Task: estimate the r2SCAN result for intermetallic SrAl₁₂ [I4/mmm].
Answer: DOS near EF (about ±0.4 eV) 0.395 states/eV per atom

Task: estimate the LAK result for the neutral V_Pd defect in hafnium palladium phosphide HfPd₂P₂ [P3̄m1] (30-atom cell).
Answer: DOS near EF (about ±0.4 eV) 0.539 states/eV per atom

Q: What does HSE06 give for intermetallic Pd₉Au₂Ag [P4/mmm]?
A: The DOS near EF (about ±0.4 eV) is 0.747 states/eV per atom.

Q: What does rVV10 give for W₉Nb₃S₁₆Cl₂Te₆ [P3] (close pair)?
A: The DOS near EF (about ±0.4 eV) is 0.292 states/eV per atom.

Task: estimate the PBEsol result for the yttrium platinum silicide YPtSi [Pnma].
Answer: DOS near EF (about ±0.4 eV) 0.413 states/eV per atom

Task: estimate the PBEsol result for the neutral Pd_Zr defect in intermetallic ZrPtPd₂ [P4/mmm] (32-atom cell) (remark: doubtful: the average over energy may be far from the value at the Fermi level itself, and can even change the other way).
Answer: DOS near EF (about ±0.4 eV) 0.450 states/eV per atom

Q: What does AM05 give for Y₆AsBi₃Sb₂ [C2]?
A: The DOS near EF (about ±0.4 eV) is 0.177 states/eV per atom.

Task: estimate the r2SCAN result for Cr substituting for Mn (site 1 of 2) in Mn2Fe3 [P4/mmm] (12.5% Cr) (remark: doubtful: the cells may be in different spin or electronic states, so their differences needn't come from the stated change).
Answer: DOS near EF (about ±0.4 eV) 0.762 states/eV per atom, spin polarisation near the Fermi level -33.43 %, total spin magnetic moment of the cell 41.13 Bohr magnetons and highest spin moment of any atom 3.608 Bohr magnetons